Computed values

According to GGA-PBEsol, the (112̄0) surface plane of Co-Ni-Cu compound CoNiCu₃ (space group R3m, No. 160) (6.2 Å thick layer) has a density of states within about 0.2 eV of the Fermi level of 0.872 states/eV per atom, a spin polarisation near the Fermi level of -51.98 % and a largest spin moment on one atom of 1.810 μB.